Computed values

According to r²SCAN, lithium aluminum disulfide (#33) has a density of 2.05 g/cm³, an energy above competing phases of -90 meV/atom and a cohesive energy of 4.24 eV/atom. According to perturbation theory (r2SCAN), Ga₂Mg₂Te₂S₃ (#164) has an electronic permittivity, as AMSET was given it of 6.5.